Calculated properties

Sc3ZnAl3Si2 (space group P-62m), (10-10) surface, 11.6 Å film
functional: HSE06 hybrid DFT
remark: doubtful: it includes the strain energy of another functional's geometry
surface energy σ: 1.32 J/m2